With DFT (r2SCAN), we obtain for a neutral zinc-site vacancy (VZn) in ordered Mg0.25Zn0.75S [P-43m, #215] a change in net spin moment caused by a single vacancy of 1.98 μ_B.
With DFT (r2SCAN), we obtain for a neutral bismuth-site vacancy (v(Bi)) in Bi25VO40 [C2, #5] a change in net spin moment caused by a single vacancy of 0.00 μ_B.
With DFT (r2SCAN), we obtain for a neutral Mn vacancy in Zr2MnFe3 [P63/mmc] a change in net spin moment caused by a single vacancy of -2.76 μ_B.
With DFT (r2SCAN), we obtain for a neutral oxygen-site vacancy (VO) in Gd5Ru2O12 [C2/m, #12] a change in net spin moment caused by a single vacancy of 0.00 μ_B.
With r2SCAN+rVV10, we obtain for a neutral Sb vacancy in Sb2TeSe2 [R3m] a change in net spin moment caused by a single vacancy of 0.00 μ_B.
Calculations on a neutral selenium-site vacancy (VSe) in Ag2HgSnSe4 [Pmn21, #31] with r2SCAN+rVV10 yield a change in net spin moment caused by a single vacancy of 0.00 μ_B.
With r2SCAN+rVV10, we obtain for a neutral selenium-site vacancy (VSe) in defect chalcopyrite CdIn2Se4 [I-4, #82] a change in net spin moment caused by a single vacancy of 0.00 μ_B.
Calculations on a neutral N vacancy in Nd3Ru2B2N3 [I4/mmm] with DFT (r2SCAN) (remark: 4f moments left out) yield a change in net spin moment caused by a single vacancy of 0.98 μ_B.
With DFT (r2SCAN), we obtain for a neutral selenium-site vacancy (VSe) in AgZn2AlSe4 [I-42m, #121] a change in net spin moment caused by a single vacancy of 0.00 μ_B.
With r2SCAN+rVV10, we obtain for a neutral Ga vacancy in TlGaSe2 [I4/mcm] a change in net spin moment caused by a single vacancy of 0.00 μ_B.
With DFT (r2SCAN), we obtain for a neutral nitrogen-site vacancy (VN) in Zr6Ni2N [C2/m, #12] a change in net spin moment caused by a single vacancy of 0.00 μ_B.
With r2SCAN+rVV10, we obtain for a neutral aluminum-site vacancy (VAl) in calcite-type AlBO3 a change in net spin moment caused by a single vacancy of 3 μ_B.
Calculations on a neutral strontium-site vacancy (VSr) in SrAuIn [Pnma, #62] with DFT (r2SCAN) yield a change in net spin moment caused by a single vacancy of 0.00 μ_B.
With DFT (r2SCAN), we obtain for a neutral oxygen-site vacancy (VO) in Sr3Cu2Sc2O5S2 [I4/mmm, #139] a change in net spin moment caused by a single vacancy of 0.00 μ_B.
With DFT (r2SCAN), we obtain for a neutral manganese-site vacancy (VMn) in MnCo3Ga4 [P4/mmm, #123] a change in net spin moment caused by a single vacancy of -2.52 μ_B.
Calculations on a neutral molybdenum-site vacancy (VMo) in Hf2MoO6 [P-1, #2] with r2SCAN+U yield a change in net spin moment caused by a single vacancy of -6 μ_B.
Calculations on a neutral gallium-site vacancy (VGa) in CaPd3Ga2 [P6/mmm, #191] with DFT (r2SCAN) yield a change in net spin moment caused by a single vacancy of 0.00 μ_B.
Calculations on a neutral silicon-site vacancy (VSi) in Bi2SiO5 [Cmc21, #36] with DFT (r2SCAN) yield a change in net spin moment caused by a single vacancy of 2 μ_B.
Calculations on a neutral antimony-site vacancy (VSb) in Sb3Te2Se2 [C2/m, #12] with r2SCAN+rVV10 yield a change in net spin moment caused by a single vacancy of 0.00 μ_B.
Calculations on a neutral Ni vacancy in LaNiP [P63/mmc] with DFT (r2SCAN) yield a change in net spin moment caused by a single vacancy of 0.00 μ_B.
Calculations on a neutral oxygen-site vacancy (VO) in BaLa2ZnO5 [I4/mcm, #140] with DFT (r2SCAN) yield a change in net spin moment caused by a single vacancy of 0.00 μ_B.
With DFT (r2SCAN), we obtain for a neutral O vacancy in Bi2TiO5 [Cmc21] a change in net spin moment caused by a single vacancy of 0.00 μ_B.
With DFT (r2SCAN), we obtain for a neutral Cu vacancy in CsCuZrSe3 [Cmcm] a change in net spin moment caused by a single vacancy of 0.00 μ_B.
With DFT (r2SCAN), we obtain for a neutral O vacancy in Ba3NiNb2O9 [P-3m1] a change in net spin moment caused by a single vacancy of 0.00 μ_B.